Calculated properties

AM05 run on L12-ordered CoPt3, Co-site Ta, 1 in 8 (remark: doubtful) finished: total spin moment m_s of the cell = 19.7 Bohr magnetons
HSE06 run on Ba2PtNi in R3m, (11-20) surface, 6.5 Å film (remark: doubtful: it includes the strain energy of another functional's geometry) finished: γ_surf = 0.46 J/m^2
HSE06 run on orthorhombic InAlPSb in Pmm2, orthorhombic, In-site Cd (site 3 of 3), 1 in 6 (remark: doubtful) finished: total spin moment m_s of the cell = 0.000 Bohr magnetons, largest single-site spin moment (m_max) = 0.000 Bohr magnetons
PET-OMat-S (machine-learned potential) run on tetragonal Ba2CrO3F(100) surface in P4/nmm, tetragonal, 3.9 Å film finished: γ_surf = 0.68 J/m^2